DFT results

- BaCu₂O₂(001) [I4₁/amd]/ThOS(001) [P4/nmm] heterointerface: r2SCAN+rVV10 with HSE06 band edges valence band offset (film relative to the substrate) 1.29 eV, conduction band offset (film relative to the substrate) 2.02 eV
- CdTe(110) [F4̄3m] on a HgI₂(001) [P4₂/nmc] substrate: r2SCAN+rVV10 work of separation 0.201 J/m2, minimum distance across the interface d_min 3.49 Å, interface dipole potential 0.107 eV
- F-43m SiC(100) on Fm-3m LiF(100): r2SCAN+rVV10 with HSE06 band edges valence band offset (film relative to the substrate) 6.64 eV, conduction band offset (film relative to the substrate) -2.99 eV
- NbAs(101) [I4₁md] on an InAs(110) [F4̄3m] substrate: r2SCAN+rVV10 minimum distance across the interface d_min 2.62 Å, interface dipole potential -0.0392 eV
- NdGa₂(101̄1) [P6/mmm] on an YGa₂(101̄1) [P6/mmm] substrate: r2SCAN+rVV10 work of separation 2.57 J/m2, minimum distance across the interface d_min 2.41 Å, work function difference (film minus the substrate) -0.247 eV
- CaSc₂O₄(100) [Pnma]/ZrO₂(101) [P4₂/nmc] heterointerface: r2SCAN+rVV10 with HSE06 band edges valence band offset (film relative to the substrate) 1.32 eV, conduction band offset (film relative to the substrate) 0.825 eV
- Immm CsS(011) on P63/mmc MoTe2(0001): r2SCAN+rVV10 work of separation 0.247 J/m2, minimum distance across the interface d_min 3.79 Å, interface dipole potential -1.41 eV
- Dy₃Ni₆Si₂ (Im3̄m): DFT (r2SCAN) (remark: 4f levels left out) computed bandgap energy 0.00 eV
- interface of PbTi0.75Zr0.25O3 with SrTi0.25Hf0.75O3 (substrate: SrTi0.25Hf0.75O3(001)): a dielectric-dependent hybrid+SOC (remark: this method failed a lab check: barrier for electrons) conduction band offset (second layer relative to the first layer) 1.14 eV
- Au(111) [Fm3̄m] on a RbLaSe₂(101̄4) [R3̄m] substrate, lattice match 2: r2SCAN+rVV10 (remark: this method failed a lab check: work of separation) work of separation 0.831 J/m2
- Cu₃Au(100) [Pm3̄m] on a ScN(100) [Fm3̄m] substrate: r2SCAN+rVV10 (remark: this method failed a lab check: work of separation) work of separation 1.87 J/m2
- PdIn on CdTe(001): r2SCAN with HSE06 band edges (remark: this method failed a lab check: a barrier's change between two contacts on one III–V crystal; this method failed a lab check: a barrier's change between two nitrides or other such compounds on Si or Ge) electron Schottky barrier 0.387 eV, hole Schottky barrier 0.856 eV
- PtSi(011) [Pnma] on a GeO₂(100) [P4₂/mnm] substrate: r2SCAN+rVV10 (remark: this method failed a lab check: work of separation) work of separation 1.22 J/m2
- TaN(101̄1) [P6̄m2] on a W(111) [Im3̄m] substrate, lattice match 3: r2SCAN+rVV10 work of separation 5.44 J/m2, minimum distance across the interface d_min 2.06 Å, work function difference (film minus the substrate) -0.136 eV
- Ge/Zn0.5625Mg0.4375Se on Ge(110): HSE06+SOC valence band offset (first layer relative to the second layer) 1.90 eV, computed energy gap of the first layer 0.716 eV, computed energy gap of the second layer 2.77 eV
- ScTe(101̄0) [P6₃/mmc] on a CaZn₂P₂(0001) [P3̄m1] substrate: r2SCAN+rVV10 minimum distance across the interface d_min 2.70 Å, interface dipole potential -0.233 eV
- Im-3 IrAs3(100) on Fm-3m MgO(100): r2SCAN+rVV10 with HSE06 band edges valence band offset (film relative to the substrate) 2.05 eV, conduction band offset (film relative to the substrate) -3.91 eV
- AlInAs₂(112) [P4̄m2] [zincblende (110)] on a BaSrTi₂O₆(100) [I4mm] [perovskite (110)] substrate: r2SCAN+rVV10 work of separation 1.29 J/m2, minimum distance across the interface d_min 1.80 Å, interface dipole potential 1.27 eV
- ZrMo₂O₈(001) [C2/c] on a CuInS₂(110) [I4̄2d] substrate: r2SCAN+rVV10 work of separation 0.584 J/m2, minimum distance across the interface d_min 2.21 Å, interface dipole potential 0.00482 eV
- interface of Ga₀.₆₂₅In₀.₃₇₅As with In₀.₁₈₇₅Al₀.₁₈₇₅Ga₀.₆₂₅As₀.₄₃₇₅P₀.₅₆₂₅ (substrate: In₀.₂₅Al₀.₇₅As(001)): HSE06+SOC conduction band offset (second layer relative to the first layer) 0.582 eV, valence band offset (first layer relative to the second layer) 0.265 eV, computed energy gap of the first layer 0.764 eV, computed energy gap of the second layer 1.61 eV
- interface of Cd₀.₅Hg₀.₅Te with InSb (substrate: InSb(110)): HSE06+SOC valence band offset (first layer relative to the second layer) -0.374 eV, computed energy gap of the first layer 0.426 eV, computed energy gap of the second layer 0.0771 eV
- Ca₂Ta₂O₇(110) [Fd3̄m]/BaSnO₃(110) [Pm3̄m] heterointerface: r2SCAN+rVV10 with HSE06 band edges valence band offset (film relative to the substrate) 1.54 eV, conduction band offset (film relative to the substrate) 2.67 eV
- film of Al(111) [Fm3̄m] on TiO₂(100) [P4₂/mnm]: r2SCAN+rVV10 with HSE06 band edges (remark: this method failed a lab check: a barrier's change between two metals on one substrate) electron Schottky barrier 0.467 eV, hole Schottky barrier 2.91 eV
- Cu₂ZnSiS₄(010) [Pmn2₁] on a LaSeF(0001) [P6₃/mmc] substrate: r2SCAN+rVV10 work of separation 0.262 J/m2, minimum distance across the interface d_min 2.29 Å, interface dipole potential 0.279 eV